Task: estimate the r2SCAN+rVV10 result for a Cu(111) contact to ML GaSe.
Answer: unrelaxed separation energy per unit area 0.658 J/m2, equilibrium interlayer distance deq 2.51 Å, WF of the contact 4.96 eV and vacuum level change (sheet-covered minus bare surface) -0.937 eV

Q: What does r2SCAN+rVV10 give for the ZnGeAs2(110)/Ge(110) interface?
A: The work of separation (WoS) is 2.08 J/m2, the shortest interatomic distance across the interface is 2.39 Å and the interface dipole Δ is -0.0411 eV.

Q: What does r2SCAN+rVV10 give for F-43m InP(110) on I-42d CdSnP2(101), fit 3?
A: The work of separation (WoS) is 0.964 J/m2, the shortest interatomic distance across the interface is 2.19 Å and the interface dipole Δ is 0.421 eV.

Q: What does r2SCAN+rVV10 with HSE06 band edges give for the monoclinic Al2O3(100)/AlP(110) interface?
A: The valence band discontinuity ΔEv (positive if higher in the film) is -2.69 eV and the conduction band discontinuity ΔEc (positive if higher in the film) is 1.69 eV.

Task: estimate the r2SCAN+rVV10 with HSE06 band edges result for Cmcm Hf3AlN(001) on Fd-3m C(100), fit 3 (remark: this method failed a lab check: a barrier's change between two metals on one substrate).
Answer: Schottky barrier height for electrons 4.17 eV and Schottky barrier height for holes 1.13 eV

Task: estimate the r2SCAN+rVV10 result for the Ag3Sn(001)/MgSb2O6(100) interface.
Answer: shortest interatomic distance across the interface 2.11 Å and interface dipole Δ -1.86 eV

Q: What does r2SCAN+rVV10 give for I4/mcm Nb5Si3(100) on Fm-3m NaF(100) (remark: this method failed a lab check: work of separation)?
A: The work of separation (WoS) is 0.719 J/m2.

Q: What does r2SCAN+rVV10 give for the NaF(100)/ZnSe(110) interface?
A: The work of separation (WoS) is 0.231 J/m2, the shortest interatomic distance across the interface is 2.06 Å and the interface dipole Δ is -1.99 eV.

Q: What does r2SCAN+rVV10 give for the Mo(110)/WC(10-10) interface, fit 3?
A: The work of separation (WoS) is 5.87 J/m2, the shortest interatomic distance across the interface is 1.99 Å and the ΔΦ (film relative to the substrate) is -0.725 eV.

Task: estimate the r2SCAN+rVV10 result for the Mg(10-11)/YAg(110) interface, fit 3.
Answer: work of separation (WoS) 1.88 J/m2, shortest interatomic distance across the interface 2.74 Å and ΔΦ (film relative to the substrate) 0.447 eV

Task: estimate the an estimate of the branch point (r2SCAN+rVV10) result for cubic MgInF3 [Pm-3m, #221].
Answer: EBP − E_VBM 1.09 eV

Task: estimate the r2SCAN+rVV10 with HSE06 band edges result for P42/mnm GeO2(100) on P42/mnm SnO2(110).
Answer: valence band discontinuity ΔEv (positive if higher in the film) 0.128 eV and conduction band discontinuity ΔEc (positive if higher in the film) 1.03 eV

Q: What does r²SCAN give for iodine in silver at 900 K?
A: The Gibbs free energy of grain boundary segregation is -0.605 eV, the grain boundary segregation energy for the lowest-energy site is -0.850 eV and the excess volume per solute atom is 17.1 Å^3.

Q: What does r2SCAN+rVV10 with HSE06 band edges give for C2/m NbSb2(001) on P63mc AlN(10-10), fit 2 (remark: this method failed a lab check: a barrier's change between two metals on one substrate)?
A: The Schottky barrier height for electrons is 2.32 eV and the Schottky barrier height for holes is 3.32 eV.

Q: What does r2SCAN+rVV10 with HSE06 band edges give for Fm-3m SrCl2(111) on P-6m2 GaSe(0001)?
A: The valence band discontinuity ΔEv (positive if higher in the film) is -2.50 eV and the conduction band discontinuity ΔEc (positive if higher in the film) is 2.36 eV.

Q: What does r²SCAN give for the (20-21) surface of YCuIn [P-62m]?
A: The E_surf is 1.28 J/m2.